DFT results

Within r2SCAN+rVV10, a nonpolar o-phase (Pbcn) Hf0.5Zr0.5O2 (100) film with 6 layers of metal ions and vacuum on both sides (indexing cell: 4.9 × 5.7 × 5.2 Å, cation order: alternating Hf/Zr planes, biaxial strain: +1.5%, adsorbates: none) (remark: not checked against measurements; the k-mesh can miss a band edge) is found to have an energy from the valence band maximum to the vacuum level (average of both surfaces) of 7.69 eV, a χ (mean of both faces) of 3.01 eV and a theoretical VBM–CBM gap (counting any surface states) of 4.7 eV.
a free-standing (011) slab of monoclinic (P21/c) HfO2 with 6 cation layers (bare surfaces) was studied in one-shot HSE06 on r2SCAN+rVV10 orbitals and geometries (remark: this method missed its lab check; the k-mesh can miss a band edge), where its ionization energy from the bulk VBM averaged over both surfaces equals 7.09 eV.